First-principles data

H/GaN(0001), with the reaction site excluded from the H coverage, reaction CH3* + H* → CH4(g) (recombinative desorption) at two neighbouring top atoms (Al-CH3 and Ga-H), H on 3 of every 4 surface atoms, 1.05 nm² slab cell by RPBE//r2SCAN+rVV10 (remark: r2SCAN+rVV10 missed its lab check on barriers) => forward activation energy 2.08 eV
gaseous HfCp(NH2)2, name: diamido(cyclopentadienyl)hafnium by ωB97X-D3(BJ) => q_Hirshfeld(Hf) 0.50 e, Hirshfeld charge on the Cp ligand -0.09 e, partial charge carried by each NH₂ moiety in the Hirshfeld scheme -0.20 e, Hf Hirshfeld spin population 0.82, total Hirshfeld spin population of the C5H5 fragment 0.14, Hirshfeld spin population on each NH2 ligand 0.01
SiCl₂I(ads) → SiCl₂(ads) + I(ads) on hexagonal MoSi₂(10-11) (Si termination) by rev-vdW-DF2 (remark: not checked against measurements; the surface itself rearranges) => surface reaction energy ΔE, each adsorbate in its own cell -0.82 eV
an isolated pair of neutral Cu and Kr atoms, lowest electronic state found, spin-unrestricted by scalar-relativistic r2SCAN => ⟨S²⟩ at 2 Å 0.76, ⟨S²⟩ at 2.2 Å 0.75, ⟨S²⟩ at 2.4 Å 0.75, ⟨S²⟩ at 2.6 Å 0.75